Calculated properties

We ran HSE06 ΔSCF on a C atom (bonded to 1 O at 1.44 Å and 3 Si at 1.90 to 1.93 Å; 2.5 Å from the defect's centre; 0.1 Å into the 4H-SiC from the interface) at interstitial H (charge +1; 2.1 Å into the 4H-SiC from the interface) in a stack of SiO₂/4H-SiC(1-100) interface (remark: atoms' shifts narrowly missed their lab check; one small model of the interface) and found that its core-level C 1s binding-energy shift (relative to the same atom without the defect) is 1.08 eV.